Calculated properties

gas-phase reaction Li(triaz) → Li + triaz, triaz: 1,3-diisopropyltriazenido
functional: a collision-limit estimate on CCSD(T)//PBE0-D3(BJ)
remark: not checked against measurements; the program warned about an electronic state
upper limit of log10 k∞ (k∞ in s⁻¹) at 200 °C: -26.9
upper limit of log10 k∞ (k∞ in s⁻¹) at 300 °C: -19.2
upper limit of log10 k∞ (k∞ in s⁻¹) at 400 °C: -13.9

MoO$_2$Cl$_2$ adsorbed on the fluorinated wurtzite ZnO(10$\bar{1}$0) surface with a surface F density of 11.9 nm⁻², non-dissociative adsorption, θ = 0.75 nm⁻²
functional: r2SCAN+rVV10
remark: not checked against measurements; partly dissociated, with a bond stretched by over 18%; the surface is metastable, as it has a lower form; at best metastable, as a reacted form is lower in r2SCAN+rVV10; a bond of the surface opens
energy of adsorption, negative when adsorption is favorable: -1.62 eV